Calculations on MoI$_{4}$* → MoI$_{3}$* + I* on the Si-terminated Mo$_{3}$Si(110) surface with 3.7 N(CH$_{3}$)$_{2}$/nm² preadsorbed (A = 1.35 nm²) with harmonic transition-state theory on RPBE//rev-vdW-DF2 (remark: the layer rearranges into a higher form than its reference, and a lower one may exist; the barrier may be too high, as the path starts above the reactants' lowest state; the search may have missed a lower arrangement of the layer; may be too fast, as any rise to the separated fragments isn't counted; the reactant is unbound in this method, so this means little) yield a log10 of the forward rate constant in s⁻¹ (200 °C) of -1.2, a log10 of the forward rate constant in s⁻¹ (300 °C) of 1.2 and a log10 of the forward rate constant in s⁻¹ (400 °C) of 2.9.

Calculations on gaseous Nb(NMe2)3 (name: tris(dimethylamido)niobium) with G0W0@ωB97X-D3(BJ)//ωB97X-D3(BJ) (remark: not checked against measurements) yield a binding energy of occupied level 1 (counted from the highest, with levels of like energy grouped) of 6.0 eV, a binding energy of occupied level 2 (counted from the highest, with levels of like energy grouped) of 6.1 eV, a binding energy of occupied level 3 (counted from the highest, with levels of like energy grouped) of 7.7 eV, a binding energy of occupied level 4 (counted from the highest, with levels of like energy grouped) of 8.1 eV, a binding energy of occupied level 5 (counted from the highest, with levels of like energy grouped) of 8.8 eV and a binding energy of occupied level 6 (counted from the highest, with levels of like energy grouped) of 10.8 eV.

Calculations on a bilayer of GaSe-type GaInS2 (S-In-Ga-S from the bottom) on SnS2 with its upper layer shifted 5/12 of the cell's long diagonal from AbC CaaC stacking (sites lettered from the bottom, anions in capitals, strained to a common lattice, AbC AbbA is at 1/3) with r2SCAN+rVV10 (remark: not checked against measurements) yield an energy relative to AbC AbbA stacking of 8.02 meV per unit cell, an interlayer spacing between the facing atomic planes of 3.142 Å and an electrostatic potential step (vacuum above minus below) of 435.8 mV.

With PBE0-D3(BJ)/SMD//B3LYP-D4, we obtain for the aqueous cleavage of the Si-O bond of Si(GeH3)3-OH (a cluster model of SiGe) by water (helped by H3PO4) (3 further explicit waters, etchant at 1 mol/L, associative path) (remark: this method missed its lab check) a Gibbs energy barrier at 25 °C (largest rise from the reactants or any minimum reached first) of 79.9 kJ/mol and a log10 of the Eyring rate per bond in s⁻¹ (25 °C, 1 mol/L of etchant) of -1.2.